| Crystal | Space group | System | Functional | Result |
|---|---|---|---|---|
| InGaSeS | - | sheet | PET-OMAD-S (machine-learned potential) | E_mix (reference: InGaS2 and InGaSe2 sheets of the same type) 2.539 meV atom⁻¹ |
| HZO (HfZrO4) | #7 | - | r²SCAN | calculated band gap 4.28 eV |